First-principles data

[r2SCAN meta-GGA] Mg3Au2Ga3 in Cmcm: mean atomic volume = 18.7 Å³/atom